Calculated properties

crystal	symmetry	system	theory	remark	result	lab value
monoclinic MnFeGa2F10	C2/m, No. 12	under biaxial strain of -1.5% in the (001) plane	MACE-MPA-0 (machine-learned potential)	-	strain energy E_s 2.455 meV atom⁻¹; mean biaxial stress (tension positive) -1.996 GPa	-
trigonal Fe3Co2Ni	P-3m1, No. 164	under biaxial strain of +2.25% in the (0001) plane	DFT-PBEsol	-	volume 11.3 Å³/atom	-
orthorhombic ordered AlAs0.125P0.125Sb0.75	Amm2, No. 38	strained +5.4% in shear between [001] and [100]	DFT-PBEsol	doubtful	hole eff. mass (directional harmonic avg.) 0.190 m_0	-
Al2Cu	P-3m1	+1% biaxial strain in the (0001) plane	DFT-PBEsol	-	lattice parameter a 2.860 Å; c-axis length 6.161 Å; ρ 4.470 g/cm^3; mean nearest-neighbour (NN) spacing 2.547 Å; minimum first-shell distance around Al 2.547 Å; longest Al bond length in the first coordination shell 2.860 Å	unstrained Al2Cu (θ, I4/mcm): density = 4.36 g/cm³
trigonal TaNbCN	P3m1, No. 156	-	DFT-PBEsol	-	volume 11.0 Å³/atom	-
tetragonal LaBiAl2O6	P4_2/mcm, No. 132	under biaxial strain of -3% in the (001) plane	r²SCAN+D3(BJ)	-	average electron effective mass 0.42 m_0	-
cubic AsTe	Fm-3m, No. 225	under biaxial strain of -1% in the (001) plane	SevenNet-l3i5 (machine-learned potential)	-	volume 25.7 Å³/atom	-
orthorhombic HfTaTi2Si4	Pmm2, No. 25	-	DFT-PBE	-	ΔH_f -0.42 eV/atom	-